First-principles data

Compound; Symmetry; Functional; Formation energy [eV atom⁻¹]
Ni₄TaP₂; P4₂/mnm, #136; DFT-r2SCAN; -0.59